Computed values

reaction Ru(cymene)(chd)* → Ru(cyclo[CH2CHCHCHCHCH])(cymene)* + H* on Ru(0001) precovered with 10.1 H per nm², 1.59 nm² cell, chd: 1,3-cyclohexadiene, cymene: p-cymene; r2SCAN+rVV10//rev-vdW-DF2 (remark: the same calculation in rev-vdW-DF2 missed its lab check on clean surfaces' barriers; the search may have missed a lower arrangement of the layer); activation energy from the adsorbed reactant: 0.77 eV; change in apparent activation energy relative to the clean surface, both measured from the gas phase: 0.33 eV
reaction Mo(CH2CHCH2)Cp(CO)2* → Mo(cyclo[CCHCHCHCH])(CH2CHCH2)(CO)2* + H* on Mo(110) precovered with 4.6 H per nm², 1.75 nm² cell; RPBE//rev-vdW-DF2 (remark: a bond is so stretched that an adsorbate may be little more than its pieces; an adsorbed state may be short-lived; the barrier may be far too high, as the path may not begin at the reactant's lowest pose); activation energy from the adsorbed reactant: 1.46 eV